Compound  Space group  System  Method  ⁷⁹Br nuclear quadrupole coupling constant (NQCC), eQV_zz/h [MHz]  Quadrupole asymmetry parameter  Atomic spin population (Voronoi partitioning) [electrons]  p contribution to the site's PAW-sphere spin magnetisation [electrons]  d-orbital spin population in the atom's PAW sphere [electrons]
monoclinic HfO2  P21/c  Br on O's site, charge 0, spin 1/2, on the O site with 3 Hf at a mean 2.08 Å, about C1 symmetry, nucleus: Br with 3 Hf at 2.49 to 2.68 Å and 4 O at 2.60 to 2.84 Å, part of the defect, 2.49 Å from the atom with the most spin  HSE06  -85.4  0.75  0.014  -0.004  0.004